Calculated properties

DFT-PBEsol gives In2GaN3 (P3m1, no. 156) a bulk modulus B of 146 GPa. GFN1-xTB (tight binding) gives WMoS2Se2 (P-6m2, no. 187) (remark: doubtful: it relaxed to a cell whose proportions differ from the given one's by over 8%) an electron band mass of 0.83 mₑ. PET-MAD-S 1.6 (machine-learned potential) predicts that rock-salt ZrN (Fm-3m) (+1% biaxial strain in the (001) plane) (remark: without LO-TO splitting) has a highest Γ-point phonon frequency of 482 cm⁻¹. DFT-PBE gives KSn2Cl5 (I4/mcm) (at 1 GPa) (remark: doubtful) an electron band mass of 0.51 mₑ. DFT-PBE gives BaPbTi2O6 (Pmm2, no. 25) (ε_biax = +1.5% in the (100) plane) an average volume per atom of 14.2 Å³/atom. DFT-PBE predicts that ordered Ti0.25Zr0.75O2 (Pmm2, no. 25) has a heat of formation of -3.24 eV per atom. DFT-PBEsol gives HfW2N3 (P2/m, no. 10) (under 10 GPa) an average volume per atom of 10.2 Å³/atom. DFT-PBE predicts that ordered Mg0.2Hg0.8S (I-4m2, no. 119) has a heat of formation of -0.41 eV per atom.